crystal & symmetry & functional & formation enthalpy [eV per atom] \\
\hline
VNbSiO$_5$ & No. 15 & r2SCAN+U & -2.8 \\
MoLi$_2$Te$_3$ & No. 12 & r²SCAN & -0.6 \\